Simulation summary

| compound | functional | Poisson's ratio (Voigt–Reuss–Hill average) | polycrystalline longitudinal sound velocity [km s⁻¹] | transverse sound velocity vt of the polycrystalline aggregate [km s⁻¹] | θD^el [K] |
|---|---|---|---|---|---|
| rock-salt KH | DFT (LDA) | 0.211 | 4.597 | 2.783 | 334.8 |